First-principles data

V3SbO10 in #85, (100) surface by r2SCAN+rVV10 => surface energy per unit area 0.71 J/m^2
Li2ZnNi2TiO6 in #12 by r²SCAN => average volume per atom 8.9 Å³ per atom
BeHfO3 in #167 by r²SCAN => net spin moment 0.00 μB/atom
AgTaS2 in P63/mmc by HSE06 => theoretical VBM–CBM gap 0.00 eV
Mg2Hg2Te3I2 in #164 by r2SCAN+rVV10 => bulk elastic modulus 24 GPa
Mg(VO)2(PO4)2 in #14, temperature: 300 by Boltzmann equation in PET-OMat, on a structure that the potential relaxed and DFT didn't (remark: without scattering by spins) => κ_L along b at 300 K (BTE, MLIP) 4.01 W m⁻¹ K⁻¹, c-axis lattice thermal conductivity at 300 K from the Boltzmann transport equation with a machine-learned potential 3.18 W m⁻¹ K⁻¹
Al3Ge in #51 by r²SCAN => heat of formation 0.08 eV/atom
NdCr(BO3)2 in #148 by HSE06 (remark: 4f levels left out) => theoretical VBM–CBM gap 5.11 eV
Zn6GaAlSb4Te5 in #4 by r2SCAN+rVV10 => crystal density 5.41 g/cm3, formation energy ΔE_cp relative to the most competing phases 41 meV per atom, cohesive energy 2.72 eV/atom
SmInS3 in #62 by HSE06+D3 (remark: 4f levels left out) => theoretical VBM–CBM gap 2.74 eV
AgZn2AlTe4 in #121, temperature: 900, bands: hse06, carriers: electrons, doping: 19 by strained cells' levels (r2SCAN, without spin-orbit coupling) => deformation potential Ξ of the conduction band 6.1 eV
TiCoB in #189 by r²SCAN => net spin moment 0.00 μB/atom
PbGe2Te4 in #166 by rev-vdW-DF2 => net spin moment 0.00 μB/atom
SrCuBS4 in #82 by harmonic phonons in HSE06 (with r2SCAN's Born charges) => first moment of the normalized HSE06 phonon DOS 266 cm^-1, vibrational zero-point energy (ZPE) with the HSE06 hybrid functional 49.5 meV per atom, HSE06-calculated lowest vibrational frequency among modes that double the unit cell (negative for an unstable mode) 68 cm^-1, maximum phonon frequency (HSE06) 655 cm^-1, average force constant of copper (HSE06) 150 N/m, average vibrational frequency of Cu (HSE06) 173 cm^-1
ErMn4Fe2Sn6 in #35 by r2SCAN+DMFT at 600 K with a fixed double counting, paramagnetic, from the conductivity under 0.5 eV => effective plasma frequency ω_p from the DMFT optical spectral weight below 0.5 eV 3.24 eV
BaSc4O6 in #63 by r²SCAN => polarised reflectance contrast ΔR at 633 nm 20 points, ⟨ε_2^inter⟩ (λ = 800–2500 nm) 8.9, ⟨σ_abs⟩/V over the 700–1350 nm band for a small sphere in H₂O 30.0 μm² per μm³, ⟨σ_abs⟩/V over the 400–700 nm band for a small sphere in H₂O 16.7 μm² per μm³